{"formula": "clean Cu(100)", "case": "B atom (bonded to 3 Cl, and to 2 Cu of the surface) of intact adsorbed BCl3, surface coverage 0.99 nm⁻²", "xc": "r2SCAN on r2SCAN+rVV10 geometries", "net Bader charge of the boron atom in the ground state [e]": 1.35, "Bader charge of B with the core hole (hole charge included) [e]": 0.16, "Bader electron gain ΔN of the adsorbate in response to core ionization (overestimates the transferred charge)": 0.94}
{"formula": "B atom occupying an Ti site in amorphous Ru50Ti50", "case": "averaged over the different sites", "xc": "r2SCAN", "remark": "a learned potential made the glass", "q_Bader(B) [e]": -0.58, "atomic volume of B from Bader analysis [Å³]": 10.5, "magnetic moment per B atom [Bohr magnetons]": 0, "distance between B and the closest atom [Å]": 2.23}
{"formula": "bare TiN(100)", "case": "B atom (in BCl2; bonded to 2 Cl, and to N and Ti of the surface) of the adsorbed product of the step BCl3 → BCl2* + Cl*, coverage 0.86 per nm²", "xc": "r2SCAN on r2SCAN+rVV10 geometries", "remark": "the product may have lower forms", "net Bader charge of the boron atom in the ground state [e]": 1.41, "Bader charge of B with the core hole (hole charge included) [e]": 0.35, "Bader electron gain ΔN of the adsorbate in response to core ionization (overestimates the transferred charge)": 1.31}
{"formula": "NbSi2", "sg": "P6222", "case": "B migration by the interstitial mechanism, at the highest saddle for diffusion within the (001) plane, B next to 2 Si and 1 Nb, host Si displaced off the lattice sites", "xc": "r2SCAN", "B Bader charge [e]": -1.47, "V_Bader(B) [Å³]": 11.8}